Sc2VPO8 (space group I-4m2), 1/1 SL
functional: CHGNet 0.3.0 (machine-learned potential)
Debye temperature Θ_D from the average sound velocity: 535.3 K

RhSnPb (space group Cmce), 1 + 1 superlattice
functional: MACE-MPA-0 (machine-learned potential)
Debye temperature Θ_D from the average sound velocity: 208.2 K

Rb2SrCaAsP (space group Pmm2), 1/1 SL
functional: PET-OMat-S (machine-learned potential)
Debye temperature Θ_D from the average sound velocity: 172.8 K

FeCo2Ni2Pt (space group Amm2), 1/1 SL
functional: EAM (force field)
Debye temperature Θ_D from the average sound velocity: 329.8 K

tungsten tetraboride (WB4) (space group Immm)
functional: PET-OMat-S (machine-learned potential)
Debye temperature Θ_D from the average sound velocity: 761.2 K

CoPt3Al2 (space group Cm)
functional: PET-OMat-S (machine-learned potential)
Debye temperature Θ_D from the average sound velocity: 298.3 K

MgSiAsP (space group P-4), 2 + 2 superlattice
functional: DFT-PBEsol
Debye temperature Θ_D from the average sound velocity: 367.8 K

CrB-type nickel monoboride
functional: DFT-HSE06
Debye temperature Θ_D from the average sound velocity: 685.4 K

RhLiZnGa (space group Pm), 1/1 SL
functional: PET-OMAD-S (machine-learned potential)
Debye temperature Θ_D from the average sound velocity: 348.3 K

CuNiO2 (space group Pmmm), 3/3 SL
functional: DFT-r2SCAN
Debye temperature Θ_D from the average sound velocity: 374.4 K

Cd2Mg4S2Te3Se (space group Cm)
functional: PET-OMAD-S (machine-learned potential)
Debye temperature Θ_D from the average sound velocity: 198.7 K

NbMoAs2 (space group C2), 3 + 3 superlattice
functional: DFT-PBEsol
Debye temperature Θ_D from the average sound velocity: 447.8 K

MnGaB (space group C2/m)
functional: PET-OMat-S (machine-learned potential)
Debye temperature Θ_D from the average sound velocity: 527.5 K

Pt2InGaSi2 (space group P-4m2), 1/1 SL
functional: SevenNet-l3i5 (machine-learned potential)
Debye temperature Θ_D from the average sound velocity: 138.8 K

BaSrNi2Sn2 (space group Cm), 1/1 SL
functional: SevenNet-0 (machine-learned potential)
Debye temperature Θ_D from the average sound velocity: 178.9 K

Au2NiGa (space group I4/mmm)
functional: DFT-PBEsol
Debye temperature Θ_D from the average sound velocity: 177.8 K

AgRhCo (space group Pmm2)
functional: PET-OMat-S (machine-learned potential)
Debye temperature Θ_D from the average sound velocity: 303.8 K

MoWFe6 (space group Amm2), 1/1 SL
functional: EAM (force field)
Debye temperature Θ_D from the average sound velocity: 428.5 K

HfTiC (space group R3m), 1 + 1 superlattice
functional: PET-OMAD-S (machine-learned potential)
Debye temperature Θ_D from the average sound velocity: 370.8 K

Ag4Si2TeSSe4 (space group Cm), 1/1 SL
functional: SevenNet-0+D3(BJ) (machine-learned potential)
Debye temperature Θ_D from the average sound velocity: 147.2 K

TaCuNiPd (space group P2_1/m), 1/1 SL
functional: PET-OMat-S (machine-learned potential)
Debye temperature Θ_D from the average sound velocity: 319.9 K

FeCoRuGe (space group F-43m), 1/1 SL
functional: PET-OMat-S (machine-learned potential)
Debye temperature Θ_D from the average sound velocity: 356.4 K

Mo6AlPt (space group Pm-3), 1/1 SL
functional: EAM (force field)
Debye temperature Θ_D from the average sound velocity: 418.4 K

CrFeIr2 (space group Pmm2), 1 + 1 superlattice
functional: SevenNet-0 (machine-learned potential)
Debye temperature Θ_D from the average sound velocity: 289.0 K